1. diffusion of the interstitial B along the Σ11 (113)[1-10] symmetric tilt grain boundary in fluorite CoSi2: r²SCAN (remark: not checked against measurements; the defect's lowest form includes an antisite, and might come apart; some host atoms leave their sites in the lowest form) defect segregation energy, E<sub>seg</sub>, from the CoSi<sub>2</sub> bulk to the boundary (negative for attraction) 0.05 eV